[r2SCAN meta-GGA] CsKPoO3 in P-3m1: heat of formation = -1.44 eV per atom
[r2SCAN meta-GGA] Ba3MgZn8 in P3m1: heat of formation = -0.11 eV per atom
[r2SCAN+rVV10] Cu3MoTe4 in P-43m: heat of formation = -0.11 eV per atom
[r2SCAN+rVV10] monoclinic AgCu(NH3)4(SCN)3 in C2/m: heat of formation = -0.18 eV per atom
[r2SCAN+rVV10] orthorhombic Li2Tl3Br5 in Immm: heat of formation = -1.25 eV per atom
[r2SCAN meta-GGA] monoclinic La4CoAu2 in C2/m: heat of formation = -0.49 eV per atom
[r2SCAN meta-GGA] CaPd7Sb2 in I4/mmm: heat of formation = -0.48 eV per atom
[r2SCAN+rVV10] PbS in P63mc: heat of formation = -0.61 eV per atom [expt.: PbS (Fm-3m): formation enthalpy = -100.4 kJ/mol, or -0.5203 eV/atom (298 K)]
[r2SCAN meta-GGA] orthorhombic Ca3Ir2Cu2Si4 in Immm: heat of formation = -0.72 eV per atom
[r2SCAN meta-GGA] Mg2Ni3As in P63/mmc: heat of formation = -0.39 eV per atom
[r2SCAN meta-GGA] tetragonal TiTaWRh in P4mm: heat of formation = -0.41 eV per atom
[r2SCAN+U+rVV10] monoclinic Mo2NCl8 in P2/c: heat of formation = -0.77 eV per atom